PBEsol predicts that indium as a solute on the (111) face of rhodium metal (Fm$\bar{3}$m) (unreconstructed, with the B step (close-packed, with a triangular microfacet), on the vicinal (332) surface with terraces 12.3 Å wide, one In per 8.0 Å of step, with In in place of a top-layer Rh atom in the terrace's middle) has a height relative to the unrelaxed terrace of 0.39 Å and a shortest indium-rhodium distance of 2.75 Å. PBEsol on rescaled r2SCAN geometries gives a free-standing 1.87 nm thick (110) film of OsSi (Pm-3m) (9 atomic layers) (remark: not checked against measurements) an E − E$_{bulk}$ per atom at 0 K of 0.176 eV/atom and an excess energy normalized by the nominal surface area at 0 K of 2.07 J/m^2. HSE06 gives niobium on the nitrogen site in freestanding monolayer h-BN (remark: the same atoms are lower as another defect; depends on the cell's size; not checked against measurements) a formation energy when neutral (from bcc Nb and N2 gas) of 10.54 eV. r2SCAN+rVV10 predicts that the band of the Hf-N stretch of N bonded to two C and Hf (mixed with the rock of CH3 bonded to C; the highest in wavenumber of 3 such; one mode per cell) at the reacting site after the step O-H* + Hf(NEtMe)4 → O-Hf(NEtMe)3* + HNEtMe on OH-terminated α-cristobalite SiO$_{2}$(101) with 4.9 single Si-OH groups per nm² (1.6 nm² cell) (remark: such values missed their lab check in r2SCAN+rVV10; the product may have lower forms) has a wave number (harmonic) of 570 cm-1 and a harmonic band position after H → D exchange of 495 cm-1. TASK predicts that the O_C defect near the polar-face SiO$_{2}$/4H-SiC interface (0.1 Å into the amorphous SiO2 from interface 2, the C face, (000-1), of 4H-SiC against SiO2, at a site bonded to 4 Si) (remark: one site in one model; shallow levels aren't counted) has a favored charge state with the Fermi energy at the 4H-SiC VBM of 2 e and a q(E$_{F}$ = E$_{C}$), 4H-SiC of 0.00 e. r2SCAN predicts that Si substituting for Hf at the (100) twin boundary in monoclinic HfO$_{2}$ (charge 0, one solute atom per 1.10 nm²) (remark: not checked against measurements) has a Rice-Wang change in work of separation per solute atom, solute left in its as-cleaved position (negative if embrittling) of -0.27 eV, a ΔW$_{sep}$ (solute at its as-cleaved surface site) of -0.04 J/m^2 and a free-surface segregation energy ΔE$_{seg}$^FS in HfO$_{2}$, relative to the solute on a substitutional bulk site, with the solute where cleavage leaves it (negative = segregation favored) of -0.32 eV. r2SCAN gives GaAlAs2 (P-4m2) with Be on 6.25% of the Al sites (6.8×10²⁰ cm⁻³) (ordered alloy, periodic array of neutral dopants, at the undoped r2SCAN lattice) (remark: not checked against measurements) a spin-orbit-induced change in the band-filling energy E$_{v}$ − E$_{F}$ of the undoped host at equivalent rigid-band hole doping of 0.087 eV. optB88-vdW//rev-vdW-DF2 predicts that the elementary step Al(CH₃CH(CH₂)CH₃)3Cl* + RuCl₃* → Al(CH₃CH(CH₂)CH₃)2Cl* + Ru(CH₃CH(CH₂)CH₃)Cl₃* on the mixed Al/Ru termination of RuAl(110) (remark: this method puts whole depositions too far uphill) has a surface reaction energy ΔE, each adsorbate in its own cell of -1.63 eV. HISS gives a Zn atom occupying a Ga lattice site in monoclinic gallium(III) oxide (on the Ga site with 4 O neighbours at a mean 1.84 Å, net spin 2 μB at charge +1 and 1 μB at charge 0, in a metastable form at charge 0) (remark: this method missed its lab check) a charge-state transition level (+1/0) referenced to the VBM of 1.23 eV and a charge-state transition level (+1/0) under the CBM of 4.16 eV. harmonic transition-state theory on optB88-vdW//rev-vdW-DF2 predicts that the reaction ScCp3* → Sc(cyclo[CCHCHCHCH])Cp2* + H* on Al/Sc-terminated Al3Sc(111) precovered with 2.5 CH3CH(CH2)CH3 per nm² (2.03 nm² cell) (remark: the same calculation in rev-vdW-DF2 missed its lab check on clean surfaces' barriers; any barrier to entering the layer is left out; may be too fast, as any rise to the separated fragments isn't counted) has a log10(reaction probability per collision from the gas) at 300 °C, site blocking by the layer ignored of 0.0. r2SCAN predicts that an isolated [100] nanowire with a diameter of 0.87 nm, made of Ru$_{2}$Si (Pnma) (24 atoms per repeat, as Ru16Si8, 300 K, current along the wire) (remark: not checked against measurements; partly reconstructed from the ideal cut) has a ballistic-limit conductance (chemical potential shift Δμ = -0.2 eV) of 3.75 G₀, a ballistic-limit conductance (chemical potential shift Δμ = -0.1 eV) of 2.90 G₀, a ballistic-limit conductance (chemical potential shift Δμ = +0.1 eV) of 3.17 G₀ and a ballistic-limit conductance (chemical potential shift Δμ = +0.2 eV) of 4.36 G₀. r2SCAN predicts that one bromine atom introduced into the amorphous Ti$_{37}$Al$_{27}$C$_{36}$ structure (mean over cells) (remark: not checked against measurements; a most stable site has a host atom moved to another place, and a lower one may have been missed; a site's energy may be too low, if the glass itself settled; the chain of hops may not join up in DFT; the glass itself settled at a site, which makes this unsure; a learned potential made the glass) has a ZPE contribution to the diffusion activation energy of -0.01 eV.